Calculated properties

InTi₂N (space group R-3m), point defect Al_In, substituted fraction x = 1/7 / DFT (LDA) (remark: doubtful: it includes the strain energy of another functional's geometry) / substitution energy: -0.12 eV
ZrAgPO₅ (space group C2/c), point defect Ge_P, substituted fraction x = 1/4 / MACE-MPA-0 (machine-learned potential) / substitution energy: 3.06 eV
SnZn₂GeAs₄ (space group I-4), point defect Si_Sn, substituted fraction x = 1/5 / DFT-r2SCAN / substitution energy: -0.03 eV
TiV2Ir (space group F-43m), Cr substituting for V (next to 4 Ti and 4 V), 1 in 16 / DFT-HSE06 / substitution energy: 0.82 eV
MgSiPAs (space group I2₁2₁2₁), point defect Se_As, substituted fraction x = 1/10 / vdW-DF-cx (remark: doubtful: it includes the strain energy of another functional's geometry) / substitution energy: 0.30 eV
Au₃PdLa₂Ge₄ (space group P4mm), point defect Ag_Au (5-fold site), substituted fraction x = 1/12 / PET-MAD-S 1.6 (machine-learned potential) / substitution energy: 0.67 eV
BaAuCu (space group P-6m2), Zn substituting for Au, 1 in 8 / DFT-PBEsol / substitution energy: 0.91 eV
LuYLa₂O₆ (space group P2₁/c), point defect Eu_La, substituted fraction x = 1/8 / DFT-HSE06 / substitution energy: 1.76 eV